Compound  Space group  Case  Method  Remark  Energy of substitution [eV]
MgPd5Te  P4/mmm  Cl_Te defect, substitution level 1/4  SevenNet-l3i5 (machine-learned potential)  -  1.84
AlSe  P63mc  As substituting for Se (site 4 of 4), 1 in 24  LDA  doubtful: it includes the strain energy of another functional's geometry  1.85